Computed values

We ran DD-PBE0 on HSE06 geometries on the B_Ga-Fe_Ga complex in wurtzite gallium(III) nitride (space group No. 186) (charge -1, spin 2, about C1 symmetry, nucleus: Ga with 4 N at 1.90 to 2.01 Å, 3.09 Å from the atom with the most spin) and found that its e²qQ/h for ⁶⁹Ga is -17.1 MHz and its spin density integrated over the atom's Voronoi cell is 0.008 electrons.